Simulation summary

Formula	Space group	Functional	Result
TiTaCo5Pt	Pmm2	r²SCAN-L	density of states within about 0.4 eV of the Fermi energy 0.946 states/eV per atom
Ag2SSe2	C2/m, #12	PBEsol	ΔHf 0.0 eV atom⁻¹